{"compound": "Br-modified Al(110) (1.1 Br nm⁻² added to the bare surface)", "system": "recoil ejection of Br from the surface, kick along the outward normal to the Br atom, which has 1 Br-Al bond to the surface and is outermost, 0.90 nm² cell at 0 K, one trajectory after a recoil of 3.392 eV, the departing fragment being the kicked atoms with any ligands that hung on them, less any that have broken away", "method": "r²SCAN molecular dynamics", "kinetic energy of the departing fragment along the surface normal at t = 21.43 fs [eV]": 2.62, "kinetic energy of the departing fragment along the surface normal at t = 40.32 fs [eV]": 1.83, "kinetic energy of the departing fragment along the surface normal at t = 67.59 fs [eV]": 0.93, "kinetic energy of the departing fragment along the surface normal at t = 121.31 fs [eV]": 0.24, "kinetic energy of the departing fragment along the surface normal at t = 156.3 fs [eV]": 0.97, "kinetic energy of the departing fragment along the surface normal at t = 210.84 fs [eV]": 0.04}
{"compound": "initially bare monoclinic HfO2(-111), then modified (O replaced by 2 F: 10.7 per nm²)", "system": "recoil ejection of HfF5 from the surface, kick along the outward normal to the group HfF5 as a whole with ligands that it shared with its neighbours, which has 2 Hf-F and 3 F-Hf bonds to the surface and whose Hf lies 1.89 Å below the highest atom, 1.31 nm² cell at 0 K, one trajectory after a recoil of 8.789 eV, the departing fragment being the kicked atoms with any ligands that hung on them, less any that have broken away", "method": "r²SCAN molecular dynamics", "remark": "may be off, as the trajectory didn't conserve energy well", "kinetic energy of the departing fragment along the surface normal at t = 23.04 fs [eV]": 6.77, "kinetic energy of the departing fragment along the surface normal at t = 47.04 fs [eV]": 4.44, "kinetic energy of the departing fragment along the surface normal at t = 80.04 fs [eV]": 2.61, "kinetic energy of the departing fragment along the surface normal at t = 121.62 fs [eV]": 1.36, "kinetic energy of the departing fragment along the surface normal at t = 177.3 fs [eV]": 1.07, "kinetic energy of the departing fragment along the surface normal at t = 242.74 fs [eV]": 0.72}